First-principles data

r²SCAN run on Ti2V5W5Cd6 (Pmma) finished: elongation of the Wulff shape = 1, equilibrium morphology flatness = 2.82, dominant facet family's share of the equilibrium crystal shape (ECS) area = 59 %, mean specific surface energy of the Wulff polyhedron = 1.21 J m⁻², E_form (5 nm NP) = 0.174 eV atom⁻¹, Wadell sphericity of the Wulff polyhedron = 0.76
r²SCAN run on intermetallic NaLi5Cu3Sn3 (#156) finished: total magnetic moment per atom = 0.0 μB/atom
RPBE run on PtGa (P63/mmc), (11-20) surface, slab: large finished: sulfur adsorption energy calculated with the RPBE functional = -0.55 eV
PBEsol run on mercury selenide (HgSe) (#15) finished: formation enthalpy = -0.2 eV atom⁻¹ [measured: HgSe (α, F-43m): formation enthalpy = -57 kJ/mol (298.15 K, evaluated from vapour pressure, emf and solubility data)]